First-principles data

| Crystal | System | Functional | Length of the newly formed Cl-In bond in the product [Å] |
|---|---|---|---|
| InF3(01-12) | ligand transfer F* + SOCl2 → Cl* + SOFCl, which hands Cl to a top In atom (originally bonded to 6 F), 1.17 nm² cell | r²SCAN+rVV10 | 2.55 |